Simulation summary

| compound | space group | system | functional | remark | result |
|---|---|---|---|---|---|
| BaTa2O6 (barium metatantalate) | P4/mmm, #123 | neutral oxygen vacancy (4-fold site), relative to the pure elements, supercell of 36 atoms | DFT (PBEsol) | - | E_form 6.23 eV |
| FeNi | - | (110) thin film, thickness ≈ 9 Å, indexed as {100} in the underlying cubic cell, Cu substituted for the outermost Fe | DFT (PBEsol) | - | density of states within about 0.2 eV of the Fermi energy 0.766 states/eV per atom; spin polarization near the Fermi level -65.80 %; maximum spin magnetic moment on a single atom 2.641 μ_B |
| HfVS2Se2 | Cm | - | HSE06+D3(BJ) | - | magnetization M 0.19 Bohr magnetons per atom |
| Ga3Pt3Mg | R-3, #148 | - | HSE06 hybrid DFT | doubtful: it includes the strain energy of another functional's geometry | formation energy -0.79 eV atom⁻¹ |
| Zn2HgCdS4 | I-4, #82 | - | DFT-LDA | - | cell volume per atom 21.1 Å³/atom |
| L12 trinickel silicide | - | - | DFT-LDA | - | density of states within about 0.2 eV of the Fermi energy 0.546 states/eV per atom; average electron speed at the Fermi level 1.498 10⁵ m/s |
| YC2 (yttrium dicarbide) | C2/m, #12 | substitutional nitrogen on the carbon site (next to 1 C), on 1 of 16 sublattice sites | rVV10 | - | density of states within about 0.4 eV of the Fermi energy 0.149 states/eV per atom |
| SrBaGe2 | Pmc2_1, #26 | neutral barium vacancy, relative to the pure elements, supercell of 32 atoms | rev-vdW-DF2 | doubtful: it includes the strain energy of another functional's geometry | E_form 2.17 eV |
| Hf2YCa3As6 | C2/m, #12 | neutral arsenic vacancy (site 2 of 2), relative to the pure elements, supercell of 36 atoms | DFT (PBEsol) | - | E_form 1.92 eV |
| Zr2Ta3WC6 | P-3m1 | - | AM05 | - | density of states within about 0.4 eV of the Fermi energy 0.315 states/eV per atom |
| Zn2CdMg2Se5 | I-4m2, #119 | - | DFT (PBEsol) | - | direction-averaged hole mass m_h (harmonic mean) 0.347 m0; G_Hill 19.13 GPa; aggregate Young's modulus Y (VRH) 51.40 GPa; second-order elastic constant C11 86.60 GPa; second-order elastic constant C12 29.43 GPa |
| In7Rh4Y3 | P-1, #2 | neutral interstitial indium, 28-atom simulation cell | r2SCAN meta-GGA | - | largest displacement of a host atom 0.676 Å |
| HfY5P6 (010) surface | C2/m, #12 | slab thickness = 17.6 Å | r2SCAN meta-GGA | - | surface energy γ 1.54 J/m2 |
| TaTiSb (001) surface | I4/mmm, #139 | slab thickness = 7.1 Å | r²SCAN+SOC | - | density of states within about 0.2 eV of the Fermi energy 0.654 states/eV per atom |
| PbKP (11-20) surface | P6_3mc, #186 | slab thickness = 6.2 Å | HSE06 hybrid DFT | - | average nearest-neighbor distance 2.807 Å; film thickness measured between the outermost atomic centers 5.022 Å; shortest interatomic distance 2.580 Å |
| fluorite-type platinum dialuminide | - | substitutional silver on the aluminum site, on 1 of 16 sublattice sites | rev-vdW-DF2 | - | density of states within about 0.4 eV of the Fermi energy 0.394 states/eV per atom |
| Cu3Au-type Cu3Pd | - | substitutional rhenium on the palladium site, on 1 of 8 sublattice sites | HSE06 hybrid DFT | - | substitution energy 3.51 eV |
| InGa4As2Sb3 | R3m | P substituting for Sb (site 3 of 3), 1 in 9 | DFT (PBEsol) | doubtful: it relaxed to a cell whose proportions differ from the given one's by over 8% | density of states within about 0.4 eV of the Fermi energy 0.040 states/eV per atom |
| YLa5As6 | C2/m, #12 | - | PET-OMAD-S (machine-learned potential) | - | lowest Γ-point phonon frequency excluding acoustic modes (imaginary reported as negative) 65.69 cm-1 |
| BiAlNi2Ti2 | I-42d, #122 | - | SOGGA | - | theoretical band gap 0.49 eV |
| Ca4GeS5 | I4, #79 | - | PET-OMat-S (machine-learned potential) | - | formation energy -1.76 eV atom⁻¹ |
| W5Ag | Cmmm | (100) surface, 9.1 Å film | HSE06 hybrid DFT | - | density of states within about 0.2 eV of the Fermi energy 0.689 states/eV per atom |
| La2Ni4GeP3 | Cmm2 | Se substituting for P (site 3 of 3), 1 in 9 | GAM | - | density of states within about 0.4 eV of the Fermi energy 0.624 states/eV per atom |
| GaSc3O6 | R-3, #148 | substitutional lead on the scandium site, on 1 of 12 sublattice sites | TM | doubtful: it includes the strain energy of another functional's geometry | substitution energy 7.51 eV |
| Cu5AgPt4 (101) surface | P4/mmm, #123 | slab thickness = 5.4 Å | optPBE-vdW | doubtful: it includes the strain energy of another functional's geometry | surface energy γ 1.70 J/m2 |
| Nb2TaSe6H3 | Cm, #8 | - | r²SCAN+D3(BJ) | - | cell volume per atom 16.8 Å³/atom |
| PtIr4V5 | P4/mmm, #123 | - | SevenNet-l3i5 (machine-learned potential) | - | lowest Γ-point phonon frequency excluding acoustic modes (imaginary reported as negative) 42.76 cm-1 |
| Co3Ni2Ag | P-6m2 | (11-20) surface, 6.4 Å film | HISS | - | theoretical band gap 0.00 eV |
| VNbO4 | C2/m | - | PBEsol+SOC | - | magnetization M 0.33 Bohr magnetons per atom |
| ZrAg2In | Fm-3m | - | DFT (PBEsol) | - | density of states within about 0.4 eV of the Fermi energy 0.390 states/eV per atom |
| In2CeLa2 | Immm, #71 | - | DFT (PBEsol) | - | mass per unit volume 7.213 g/cm³; average nearest-neighbor distance 3.107 Å; unit cell dimension a 5.122 Å; lattice constant b 7.334 Å; unit-cell edge length c 7.937 Å; mean separation ⟨d⟩ between lanthanum and its 9 closest neighbors 3.338 Å |
| Ag2SiSTe2 | Cmc2_1, #36 | - | MN12-SX | - | median photon energy hν for optical transitions 4.973 eV |